Computed values

| Formula | Symmetry | System | Theory | Average volume per atom [Å3/atom] |
|---|---|---|---|---|
| monoclinic BiSb5Te9 | Cm, monoclinic | +2.4% (001) biaxial strain | SevenNet-l3i5+D3(BJ) (machine-learned potential) | 32.2 |
| In3GaO6 | R3 | -2.4% biaxial strain in the (0001) plane | PBE | 12.1 |